DFT results

compound; symmetry; system; method; remark; l = 1 component of the spin population in the atom's PAW sphere [electrons]
beta-gallium sesquioxide; -; Al_{Ga}-Be_{Ga} complex, charge +1, spin 1, on the Ga site with 4 O at a mean 1.84 Å and the Ga site with 6 O at a mean 2.00 Å, about C1 symmetry, nucleus: O with 1 Be at 1.73 Å and 2 Ga at 1.93 to 2.13 Å, 2.67 Å from the atom with the most spin; HSE06; -; 0.618
monoclinic zirconium(IV) oxide; #14; Ge_{Zr}-Ge_{Zr} complex, charge +1, spin 1/2, about Ci symmetry, nucleus: O with 1 Ge at 1.85 Å and 2 Zr at 2.26 to 2.73 Å, with the most spin, mean of 2 alike; HSE06; -; 0.416
wurtzite aluminium nitride; -; B_{Al}-Li_{Al} complex, charge 0, spin 1, about C1 symmetry, nucleus: Li with 4 N at 1.89 to 2.33 Å, part of the defect, 2.33 Å from the atom with the most spin; HSE06; -; 0.006
monoclinic HfO2; P21/c; Cd on Hf's site, charge -1, spin 1/2, about C1 symmetry, nucleus: O with 3 Hf at 2.13 to 2.20 Å and 1 Cd at 2.35 Å, 2.67 Å from the atom with the most spin; HSE06; this charge is never the stable one; 0.027
corundum (aluminum(III) oxide); -; Ga_{Al}-N_{O} complex, charge +2, spin 1/2, about C1 symmetry, nucleus: O with 1 N at 1.44 Å and 3 Al at 1.87 to 2.15 Å, 1.44 Å from the atom with the most spin; HSE06; -; 0.044
wurtzite gallium mononitride; -; Rh_{Ga}, charge -1, spin 3/2, about C3v symmetry, nucleus: N with 3 Ga at 1.90 Å and 1 Rh at 2.13 Å, 2.13 Å from the atom with the most spin, mean of 4 alike; HSE06; -; 0.092
B1 magnesium monoxide; -; Hf_{Mg}, charge 0, spin 1, about C2h symmetry, nucleus: O with 6 Mg at 2.10 to 2.11 Å, 3.64 Å from the atom with the most spin, mean of 4 alike; HSE06; -; 0.002
HfZrO4; Pc; F on O's site next to W on Hf's site, polar orthorhombic phase, Hf and Zr in alternate (001) planes, charge 0, spin 3/2, on the O site with 2 Hf and 1 Zr at a mean 2.11 Å, about C1 symmetry, nucleus: O with 2 Zr at 2.12 to 2.25 Å, 1 W at 2.16 Å and 1 Hf at 2.23 Å, 2.16 Å from the atom with the most spin; HSE06; -; 0.021